Calculated properties

[PBEsol ΔSCF on r2SCAN+rVV10 geometries] amorphous InGaZnO4 with 6.9 OH per nm², Si atom (in Cl2HOSi; bonded to O and 2 Cl, and to O of the surface) of the adsorbed product of the step O-SiCl3* + H2O → O-SiCl2(OH)* + HCl (earlier: SiCl4 binds at O-H and loses Cl as HCl), coverage 0.86 per nm² (remark: not checked against measurements; one small patch, and a learned potential made the glass; the surface is metastable, as it has a lower form; the product may have lower forms): shift in Si 2p3/2 core ionisation energy relative to silicon attached to 4 Cl in SiCl₄ gas = -2.69 eV
[r2SCAN ΔSCF] amorphous InGaZnO_x (In/Ga/Zn molar ratio 3/1/1), O atom (of a hydroxyl; neighbours In at 2.21 Å (which has 6 O), In at 2.23 Å (6 O), In at 2.29 Å (6 O); H at 0.972 Å; 0.97 Å from the defect) at interstitial H (charge +1; as a hydroxyl; nearest metals In at 2.6 Å, In at 2.6 Å, In at 2.6 Å, Ga at 2.7 Å and In at 2.8 Å) (remark: a learned potential made the glass; includes a lasting rearrangement of the glass; without the cell's charged background, about 0.2 eV higher per unit of positive charge): O 1s binding energy relative to the average for oxygen in the defect-free film = 1.73 eV
[LAK on r2SCAN geometries] amorphous Ga2O3, O atom (bonded to 3 Ga; 3.90 Å from the defect) at interstitial H (charge -1; as H on metal; nearest metals Ga at 1.5 Å, Ga at 2.5 Å, Ga at 2.8 Å, Ga at 3.0 Å and Ga at 3.2 Å) (remark: such values missed their lab check; a learned potential made the glass; usually not the lowest form at this charge; includes a lasting rearrangement of the glass): ¹⁷O quadrupole coupling C_Q (eQV_zz/h) = 5.17 MHz
[r2SCAN on HSE06 geometries] α-quartz silicon dioxide [P3₂21, trigonal], vacancy–S defect pair (V_O–S_O), charge +1, spin 1/2, about C1 symmetry, nucleus: O with 2 Si at 1.61 Å, 4.64 Å from the atom with the most spin (remark: this charge is never the stable one; in a test radical the isotropic part was over 25% off the all-electron value): isotropic part of the ¹⁷O hyperfine tensor = -14.8 MHz, anisotropic part b of the ¹⁷O hyperfine interaction (A∥ = a_iso + 2b) = -1.42 MHz
[LAK on r2SCAN geometries] amorphous InGaZnO_x (In/Ga/Zn molar ratio 3/2/1), Ga atom (bonded to 4 O; 3.43 Å from the defect) at interstitial H (charge -1; as a hydroxyl; nearest metals Ga at 2.5 Å, In at 2.6 Å, Zn at 2.6 Å, Zn at 3.0 Å and In at 3.1 Å) (remark: such values missed their lab check; a learned potential made the glass; it may ionize in a larger cell; metals trap two of the electrons, and in HSE06 such forms are almost never as stable as charge +1; includes a lasting rearrangement of the glass): C_Q(⁷¹Ga) = -11.2 MHz
[HISS] 4H-silicon carbide, vacancy–Si defect pair (V_C–Si_C), on two quasi-cubic C lattice sites, total spin moment 0 μB in the +2 charge state and 1 μB in the +1 charge state (remark: such values missed their lab check): lattice relaxation energy in charge state +2, starting from the relaxed structure of charge state +1 = 0.64 eV, HR factor, q = +2, starting at the q = +1 geometry = 16, 1D effective phonon energy ħΩ, charge +2, +2/+1 CCD = 36 meV, lattice relaxation energy in charge state +1, starting from the relaxed structure of charge state +2 = 0.57 eV, HR factor, q = +1, starting at the q = +2 geometry = 14, 1D effective phonon energy ħΩ, charge +1, +2/+1 CCD = 36 meV
[r²SCAN] 2H-tungsten diselenide, Cl–Cl defect pair (Cl_Se–Cl_Se), 2H polytype, at the measured lattice, charge -1, C2v but nearly D3h symmetry, atom: the other of the defect's two Cl, with 3 W as neighbours: largest principal self-force constant with all other atoms frozen = 6.58 eV/Å², middle eigenvalue of the on-site force-constant matrix with all other atoms held fixed = 5.38 eV/Å², on-site force constant along the softest direction (all other atoms fixed) = 4.67 eV/Å²
[ωB97M-V/SMD//B3LYP-D4 with no outer waters] aqueous equilibrium [Pd(SO4)(H2O)3] + SO4²⁻ ⇌ [Pd(SO4)2(H2O)2]²⁻ + H2O, ligand, in any protonation state: sulfate (remark: this method missed its lab check; the method's mean absolute error on like measurements is 9.3 log units): log10 of the stability constant at 25 °C = 9.4, standard reaction free energy ΔG° at 25 °C = -53.8 kJ/mol
[PBEsol ΔSCF on r2SCAN+rVV10 geometries] TiN(111) with NH adsorbed at 100% of the lattice positions that the next N atoms would occupy, N atom (in NH3, which has no bond to the surface; bonded to 3 H; accepting an H bond from N, donating an H bond to N) of reacted NH2 (turned into NH3 (with H from the slab, with no bond to the surface)), adsorbed at an areal density of 1.08/nm² (remark: its lab check passed, but had no case like this; an idealized termination; other products may be lower; a charge-transfer final state, so the main line may lie higher): N 1s binding energy (referenced to the Fermi level, calibrated to one measured line) = 399.70 eV, EB(N 1s) − EB(substrate N 1s) = 2.26 eV
[r²SCAN] cubic ordered Mg₀.₁₂₅Zn₀.₈₇₅Se [F-43m, cubic], C substitutional on Se, ordered alloy, 16e Wyckoff site, mixed Zn3Mg1 coordination shell, average bond length 2.47 Å: Bader charge of the C atom in charge state +2 = -1.04 e, Bader charge of the C atom in charge state +1 = -1.14 e, Bader charge of the C atom in charge state -1 = -1.40 e, Bader charge of the C atom in charge state -2 = -1.66 e
[RPBE] h-BN [P63/mmc], C on B's site next to Mg on B's site, at the measured lattice, charge 0, C1 symmetry, local vibrational mode: the only one, mainly a stretch of N-C (remark: may lie within the host's longitudinal optical band): harmonic vibrational frequency = 1583 cm-1
[r²SCAN] Ru substituting for Ni at the Σ5 (310)[001] symmetric tilt grain boundary in fluorite NiSi₂, one solute per 0.92 nm² of boundary area (remark: not checked against measurements; the fracture surfaces are metastable; the cut leaves faces that lie above the crystal's plain ones): solute-induced change in the work of separation per solute atom in the Rice-Wang model, solute staying where cleavage leaves it (negative = embrittling) = 1.02 eV, change in the Griffith work of interfacial separation due to the solute (solute left at the site where cleavage finds it) = 0.18 J/m^2, surface segregation energy from a substitutional site in bulk NiSi₂, solute left at its as-cleaved site (negative if bound) = 1.06 eV
[r2SCAN on r2SCAN+rVV10 geometries] hydroxylated monoclinic HfO₂(-111) surface (2.3 terminal OH/nm², 2.3 bridging OH/nm²), N atom (bonded to 2 C and Al, and to Hf of the surface; one of 2 alike) of intact adsorbed Al(NMe2)3, adsorbed at an areal density of 0.76/nm²: ground-state Bader charge of N = -1.44 e, Bader charge on N in the core-hole state, including the charge of the hole = -1.28 e, extra electrons in the adsorbate's Bader volumes with the core hole relative to the ground state (overestimate of charge transfer) = 0.18, spread of initial-state N 1s binding-energy shifts over like sites (maximum minus minimum) = 0.19 eV
[RPBE] sigma-5 (310)[001] symmetric tilt grain boundary in fcc Ir with Pd impurity, one solute per 0.94 nm² of boundary area (remark: only its sign in r2SCAN was checked against measurements): free-surface minus interface segregation energy per solute atom (Rice-Wang, negative = embrittling), with the most stable site on either fracture surface = -0.69 eV
[DD-PBE0 on HSE06 geometries] aluminum nitride (AlN), Zn–Ga defect pair (Zn_Al–Ga_Al), charge 0, spin 1/2, about Cs symmetry, nucleus: Al with 4 N at 1.89 to 1.90 Å, 2.89 Å from the atom with the most spin: ²⁷Al quadrupolar coupling constant = 1.42 MHz, net unpaired spin inside the atomic Voronoi polyhedron = -0.003 electrons
[r2SCAN molecular dynamics] ruthenium (0001) after deposition of 15.9 O per nm² onto the bare surface, one impact of a neutral 25 eV Ar atom, normal incidence, b(O) = 0.79 Å and b(Ru) = 0.77 Å, with O 1.2 Å above the top and Ru at it, Ts = 0 K, taken at maximum projectile force (remark: one trajectory, not a mean): force acting on the projectile = 22.7 eV/Å, d(projectile–nearest Ru) = 1.85 Å, signed depth of the projectile from the uppermost host atom (positive downward) = -1.68 Å, kinetic energy E_kin of the bombarding particle = 0.69 eV
[transition-state theory on PBEsol with r2SCAN+rVV10's prefactor] a single Ru adatom at a B step (with a triangular microfacet) of Re(0001) (remark: the same calculation in r2SCAN+rVV10 missed its lab check on barriers; the prefactor is assumed, and may be tenfold off): rate constant k(25 °C) per path for descent of the step by the exchange mechanism = 7.8 s⁻¹, rate constant k(100 °C) per path for descent of the step by the exchange mechanism = 1800 s⁻¹, rate constant k(250 °C) per path for descent of the step by the exchange mechanism = 850000 s⁻¹, rate constant k(400 °C) per path for descent of the step by the exchange mechanism = 2.6e+07 s⁻¹
[HISS] N_O substitutional defect near the SiO₂/GaN interface, polar-face model, 5.8 Å into the amorphous SiO2 from interface 1, the Ga face, (0001), of GaN against SiO2, at a site bonded to 2 Si, Fermi level at the VBM of GaN, against N2 molecules and O2 molecules (remark: one site in one model; not checked against measurements): formation energy for a defect charge of +1 = 4.50 eV, formation energy for a defect charge of 0 = 5.32 eV, formation energy for a defect charge of -1 = 8.50 eV
[r²SCAN] cubic rhodium aluminide (RhAl) [Pm-3m, cubic], Bi diffusing by the vacancy mechanism, on the Rh sublattice, in a pair with one Rh vacancy: net atomic charge of Bi from Bader analysis, lowest-energy state = -0.61 e, μ(Bi) in the lowest-energy state = 0 Bohr magnetons, defect-induced volume change upon relaxation, lowest-energy state = 12.7 Å³, closest Bi-Al contact in the lowest-energy structure = 2.72 Å, closest Bi-Rh contact in the lowest-energy structure = 2.89 Å
[r2SCAN+rVV10] zinc-blende ZnS(110), with one H2S for each top Zn, a third of them split into SH and H, reaction S-H* + SiMe3(NMe2) → S-SiMe3* + HNMe2 (first ligand exchange), 1.22 nm² cell (remark: not checked against measurements; a more strongly bound state lies off this path; the reference surface relaxed to a lower form): energy of adsorption before reaction, with negative values for bound states = -0.44 eV
[r2SCAN+rVV10] RuAl/Zn₀.₆₇Mg₀.₃₃O/RuAl stack in short circuit ((0001)-oriented wurtzite film, Al-terminated (001) electrodes), 8 cation planes thick, ordered alloy with zigzag chains of the rarer cation, CsCl-type RuAl strained to fit the film, abrupt single-domain model, at the interface that the polarization points toward (remark: not checked against measurements; the electrode is strained by up to 5.9%; the film reconstructed here): Mg(film)–Al(electrode) contacts per unit interface area = 4.9 per nm², closest Mg(film)···Al(electrode) contact = 2.98 Å, ⟨d⟩ of Mg(film)–Al(electrode) contacts = 3.06 Å
[HSE] wurtzite GaN [P63mc], Fe on Ga's site next to Zn on Ga's site, charge 0, spin 2, about C1 symmetry, nucleus: N with 1 Fe at 1.95 Å and 3 Ga at 1.95 to 1.97 Å, 1.95 Å from the atom with the most spin: ¹⁴N A-tensor eigenvalue of smallest magnitude = 5.02 MHz, intermediate-magnitude principal value of the ¹⁴N hyperfine tensor = 6.13 MHz, principal ¹⁴N hyperfine coupling constant of largest magnitude = 10.0 MHz, core-polarization contribution to the ¹⁴N isotropic hyperfine coupling constant = -1.83 MHz
[r2SCAN on HSE06 geometries] corundum (aluminium oxide), Ga–C defect pair (Ga_Al–C_O), charge +3, spin 1/2, about C1 symmetry, nucleus: O with 4 Al at 1.85 to 2.01 Å, 2.49 Å from the atom with the most spin: CQ(¹⁷O) = 2.75 MHz, net unpaired spin inside the atomic Voronoi polyhedron = 0.045 electrons
[PBE0-D3(BJ)/SMD//B3LYP-D4] the aqueous cleavage of the Si-O bond of SiH(SiH3)2-OH (a cluster model of silicon) by acid hydrolysis with H3O⁺, 3 further explicit waters, etchant at 1 mol/L, associative path (remark: this method missed its lab check; probably too high, as the hydronium must stay beside the bond): Gibbs free energy of the reactant complex relative to the separated reactants at 25 °C = 22.8 kJ/mol, relative Gibbs energy of TS1 (Si-O bond forming and H transfer, 25 °C, separated reactants taken as zero) = 56.0 kJ/mol, Gibbs energy of the addition intermediate at 25 °C measured from the isolated reactants = 47.9 kJ/mol, ΔG(TS2, Si–O cleavage + H transfer) vs. separated reactants at 25 °C = 55.5 kJ/mol, relative free energy of the product complex (PC) at 25 °C, with the sum of the isolated reactants set to zero = 24.4 kJ/mol